{"compound": "(001) face of monoclinic HfO2, reconstructed while bare and then modified by replacing O with 2 Br at 0.9 per nm²", "system": "recoil ejection of Hf from the surface, kick along the outward normal to the Hf atom, which has 5 Hf-O and 1 Hf-Br bonds to the surface and lies 1.92 Å below the highest atom, 1.06 nm² cell at 0 K", "method": "PBEsol on r2SCAN geometries", "remark": "not checked against measurements", "frozen-geometry removal energy E_rem of neutral Hf [eV]": 23.69}